Computed values

| Crystal | Case | Functional | Remark | Result |
|---|---|---|---|---|
| Si0.75Ge0.25(001)/SiO2 heterostructure with the Si0.75Ge0.25 epitaxially strained to Si | Si atom (bonded to 1 H at 1.48 Å, 2 O at 1.63 to 1.64 Å and 1 Si at 2.36 Å; bonded to the added H; 0.1 Å into the Si0.75Ge0.25 from the interface) at interstitial H (charge 0; spin moment 1 μB; 0.9 Å into the amorphous SiO2 from the interface) in a stack | PBEsol ΔSCF on HSE06 geometries | atoms' shifts narrowly missed their lab check; one small model of the interface; the alloy is an ordered stand-in; the frozen core made Si's shifts 12% too large in test molecules | initial-state contribution to the Si 2p core-level shift relative to the mean line position inside defect-free Si0.75Ge0.25 0.87 eV; Si 2p final-state shift vs. the average peak position in the interior of the pristine Si0.75Ge0.25 0.90 eV |
| SiO2 on Si(001) with 1.5% biaxial tension | Si atom (bonded to 4 Si at 2.36 to 2.63 Å; 2.1 Å from the defect's centre; 3.4 Å into the Si from the interface) at a Si vacancy (charge -1; spin moment 1 μB; 2.1 Å into the Si from the interface) in a stack | PBEsol ΔSCF on HSE06 geometries | atoms' shifts narrowly missed their lab check; one small model of the interface; atoms move off their sites; the frozen core made Si's shifts 12% too large in test molecules | initial-state (IS) core-level shift ΔEIS of Si 2p, with the mean binding energy inside the defect-free silicon taken as zero -0.69 eV; ΔBE(Si 2p), final-state term, w.r.t. mean line inside defect-free Si -0.05 eV |